Formula; Symmetry; System; Method; Remark; Result; measured
zinc-blende gallium antimonide; -; cadmium at the gallium position, doped with 25% cadmium; DFT (PBEsol); doubtful; "net spin moment of the cell 0.340 μB; largest spin moment on one atom 0.033 μB"; -
Na2CdCl4; Pbam, no. 55; (010) surface plane, slab thickness = 11.8 Å; DFT (PBE); -; electron affinity 3.10 eV; -
HfZr2TiN2; Amm2, no. 38; boron at the nitrogen position (next to 2 Hf, 2 Ti and 2 Zr), 1 out of 8; MACE-MPA-0 (machine-learned potential); -; substitution energy 2.59 eV; -
Na3As-type lithium phosphide; -; silicon at the phosphorus position, 1 out of 6; DFT (PBE); -; "lattice constant a 4.248 Å; lattice constant c 7.639 Å; mean distance from the doped site to its 11 nearest neighbours 2.663 Å; change in volume per atom 2.260 %"; -
GeSiP2; Cm, no. 8; 2D sheet, 2-layer-thick film; PBE+D3; doubtful; ionization potential 4.88 eV; -
SnPtS2Se2; Pm; P substituting for Se (next to 1 Pt and 2 Sn), 1 in 8; PBE+D3(BJ); -; "lattice constant a 5.124 Å; lattice constant b 3.739 Å; lattice constant c 6.448 Å; mean distance from the doped site to its 3 nearest neighbours 2.514 Å; change in volume per atom -3.533 %"; -
aluminum sulfide; Cc, no. 9; -; DFT (PBE); -; "lattice constant a 11.43 Å; lattice constant b 6.540 Å; lattice constant c 7.067 Å"; -
Co3PdSi4; R3, no. 146; gallium at the silicon position (next to 6 Co, 1 Pd and 6 Si), doped with 25% gallium; DFT (PBEsol); doubtful: the average over energy may be far from the value at the Fermi level itself, and can even change the other way; density of states within about 0.4 eV of the Fermi level 0.348 states/eV per atom; -
monoclinic Cu2GeS3; Cc; (010) surface, 11.3 Å film; r²SCAN+D3(BJ)-ATM; -; electron affinity 4.39 eV; -
YCI; C2/m, no. 12; 2D sheet, 2-layer-thick film; PBE+D3(BJ); -; "mean distance to the nearest neighbour 2.246 Å; height between the outermost atoms 17.33 Å; mean spacing of the layers 10.37 Å"; -
indium phosphide; P63/mmc, no. 194; (10-10) surface plane, slab thickness = 10.1 Å; DFT-LDA; -; work function 5.50 eV; InP (zincblende, F-43m): work function 4.65 eV (5e+15 carriers per cm³, 300 K, n-type, photoemission)
HfZrN2O; Cm, no. 8; neutral vacancy on the nitrogen sublattice (site 4 of 6), vs. pure elements, 30 atoms/cell; TPSS; doubtful: it includes the strain energy of another functional's geometry; formation energy 3.58 eV; -